ruthenium thermal ALD on Ru(0001), precursor Ru(CH2CHCHCH2)(CO)3, second reactant O2, third reactant CH3OH (doses: 10 Pa for 2 s then 100 Pa for 10 s then 100 Pa for 10 s, with 5 s purges) was studied in a mean-field microkinetic model on RPBE//rev-vdW-DF2 (worse than guessing on published processes) (remark: this model missed its lab check; the precursor already loosens a ligand as it lands; the model has no sink for the precursor's carbon, so any that stays limits growth), where its low-temperature edge of the ALD window for temperatures scanned from 50 to 400 °C equals 200 °C.